Crystal, Space group, System, Theory, Defect formation energy [eV]
BaPdRhGe2, I-4m2, "neutral H interstitial (H_i), relative to the pure elements, supercell of 25 atoms", DFT-PBEsol, 0.29